DFT results

Crystal & Symmetry & Case & Functional & Remark & Result & experiment \\
\hline
Y2Se3 & C2/m & - & r2SCAN+rVV10 & - & E$_{f}$ -2.2 eV per atom & - \\
NaLiBiSbSe4 & P2/m & - & G0W0@r2SCAN (with r2SCAN's spin-orbit coupling added) & - & computed G0W0+SOC direct band gap 1.30 eV; computed direct QP gap minus fundamental QP gap (G_0W_0, SOC included) 0.08 eV & - \\
BiO$_{4}$P & I4$_{1}$/amd, #141 & - & r2SCAN meta-GGA & - & volumetric mass density 6.43 g/cm3; energy above the convex hull of competing phases 31 meV per atom; E$_{coh}$ 4.90 eV per atom & BiO4P (P21/m): density = 6.323 g/cm³ \\
Ca$_{3}$O$_{6}$Te & R-3, #148 & (11-20) facet & r2SCAN+rVV10 & from the mean of two faces 0.8 eV apart; about 1.5 eV less on a face of like energy & semilocal IP 5.60 eV; electron affinity χ from a semilocal functional 1.71 eV & - \\
CrMg$_{24}$O$_{32}$V$_{3}$Zn$_{4}$ & I4/mmm, #139 & - & r2SCANh & the magnetic order is undecided & magnetization M 0.0 Bohr magnetons per atom & - \\
ordered BaGe$_{0.5}$Si$_{0.5}$ & Amm2, #38 & - & r2SCAN+rVV10 & - & mean E$_{vac}$ for a set of vacancies 1.35 eV & - \\
Hf$_{3}$InPt$_{12}$ & P4/mmm, #123 & - & r2SCAN meta-GGA & - & volumetric mass density 19.33 g/cm3; energy above the convex hull of competing phases -2 meV per atom; E$_{coh}$ 6.61 eV per atom; DOS at E$_{F}$ 0.29 per eV per atom & - \\
Cu$_{3}$Se & I-43d, #220 & - & r2SCAN meta-GGA & - & atomic volume 15 A^3/atom & - \\
ordered NaTa$_{0.5}$Nb$_{0.5}$Te$_{2}$ & P-6m2, #187 & - & r2SCAN+rVV10 & - & volumetric mass density 6.91 g/cm3; energy above the convex hull of competing phases 26 meV per atom; E$_{coh}$ 4.12 eV per atom & - \\
Li$_{2}$SiTe$_{4}$Zn & I-4, #82 & - & the study of doping limits (r2SCAN, against HSE06's band edges) & - & p-type pinning level E$_{pin}$ − E$_{VBM}$ 0.48 eV; n-type doping limit (E$_{CBM}$ − E$_{F}$) 1.09 eV; min(n-type doping limit below CBM, p-type doping limit above VBM) 0.48 eV & - \\
CaN$_{2}$W & P6$_{3}$/mmc, #194 & (10-10) facet & r2SCAN meta-GGA & - & surface formation energy 2.1 J/m2 & - \\
NiZnAs & Pnma & - & r2SCAN meta-GGA & - & rigidity modulus 34 GPa; modulus of elasticity in tension 93 GPa & - \\